Computed values

| compound | system | functional | remark | result |
|---|---|---|---|---|
| CHC(CH)N(a) → CHCCH(a) + N(a) on the Mo(111) facet | - | harmonic transition-state theory on optB88-vdW//rev-vdW-DF2 | the same calculation in rev-vdW-DF2 missed its lab check on barriers | log10(kf/s⁻¹) at 200 °C 6.6; log10(kf/s⁻¹) at 300 °C 7.8; log10(kf/s⁻¹) at 400 °C 8.7; log10(k_rev/s⁻¹) at 300 °C, per site at unit coverages 1.9 |
| O-precovered Rh(111) (9.9 × 10¹⁴ O cm⁻²): O2* → 2 O* | 1.01 nm² surface supercell | harmonic transition-state theory on RPBE//rev-vdW-DF2 | the layer rearranges into a higher form than its reference, and a lower one may exist; the search may have missed a lower arrangement of the layer; the reactant is unbound in this method, so this means little | log10(kf/s⁻¹) at 200 °C 5.2; log10(kf/s⁻¹) at 300 °C 6.6; log10(kf/s⁻¹) at 400 °C 7.5 |
| reaction Ir(acac)* + O* → Ir* + CH3C(O)2CHC(CH3)O* on Ir(111) | acac: acetylacetonate | harmonic transition-state theory on optB88-vdW//rev-vdW-DF2 | the same calculation in rev-vdW-DF2 missed its lab check on barriers; the saddle is only one stage's, and another may be higher; DFT didn't follow the whole path | common logarithm of the rate constant of the forward reaction in s⁻¹ per site, at 200 °C and unit coverages -2.6; common logarithm of the rate constant of the forward reaction in s⁻¹ per site, at 300 °C and unit coverages 0.3; common logarithm of the rate constant of the forward reaction in s⁻¹ per site, at 400 °C and unit coverages 2.3; log10(k_rev/s⁻¹) at 300 °C, per site at unit coverages 7.0 |
| reaction Ru(cymene)(chd)* → Ru(cyclo[CH2CHCHCHCHCH])(cymene)* + H* on Ru(10-15) | chd: 1,3-cyclohexadiene, cymene: p-cymene | harmonic transition-state theory on optB88-vdW//rev-vdW-DF2 | the same calculation in rev-vdW-DF2 missed its lab check on barriers | log10(kf/s⁻¹) at 200 °C 12.3; log10(kf/s⁻¹) at 300 °C 12.4; log10(kf/s⁻¹) at 400 °C 12.4; log10(k_rev/s⁻¹) at 300 °C, per site at unit coverages 6.7; log10 of the fraction of gas-phase collisions with the surface that lead to reaction at 300 °C 0.0 |
| MoO2Br2 + SiCl3 → MoO2Br + SiBrCl3 reaction with all species adsorbed on Si-terminated Mo3Si(110) | - | harmonic transition-state theory on optB88-vdW//rev-vdW-DF2 | the same calculation in rev-vdW-DF2 missed its lab check on barriers | common logarithm of the rate constant of the forward reaction in s⁻¹ per site, at 200 °C and unit coverages -1.0; common logarithm of the rate constant of the forward reaction in s⁻¹ per site, at 300 °C and unit coverages 1.7; common logarithm of the rate constant of the forward reaction in s⁻¹ per site, at 400 °C and unit coverages 3.5 |
| CHCHCHC(a) → CHCHCH(a) + C(a) on a tetragonal MoSi2(112) slab terminated by Si | - | harmonic transition-state theory on optB88-vdW//rev-vdW-DF2 | the same calculation in rev-vdW-DF2 missed its lab check on barriers | log10(kf/s⁻¹) at 200 °C -6.8; log10(kf/s⁻¹) at 300 °C -3.4; log10(kf/s⁻¹) at 400 °C -0.9 |
| SiClF3* dissociation into SiClF2* and F* on the Si-terminated C49-TiSi2(021) surface (a < c < b) | - | harmonic transition-state theory on r²SCAN+rVV10//rev-vdW-DF2 | the same calculation in rev-vdW-DF2 missed its lab check on barriers; DFT didn't follow the whole path | log10(kf/s⁻¹) at 200 °C 5.8; log10(kf/s⁻¹) at 300 °C 6.9; log10(kf/s⁻¹) at 400 °C 7.6; log10(k_rev/s⁻¹) at 300 °C, per site at unit coverages 2.3; log10 of the fraction of gas-phase collisions with the surface that lead to reaction at 300 °C -6.8 |
| H2* + Br* → HBr* + H* step on the Al-terminated (110) facet of Al3Ti | - | harmonic transition-state theory on r²SCAN+rVV10//rev-vdW-DF2 | the same calculation in rev-vdW-DF2 missed its lab check on barriers; DFT didn't follow the whole path | common logarithm of the rate constant of the forward reaction in s⁻¹ per site, at 200 °C and unit coverages -3.9; common logarithm of the rate constant of the forward reaction in s⁻¹ per site, at 300 °C and unit coverages -1.6; common logarithm of the rate constant of the forward reaction in s⁻¹ per site, at 400 °C and unit coverages 0.0; log10(k_rev/s⁻¹) at 300 °C, per site at unit coverages 11.4 |